Simulation summary

[r2SCAN] Y4Zn4AlPb (P4/m), -0.8% biaxial strain in the (100) plane: cell volume per atom = 22.1 Å3/atom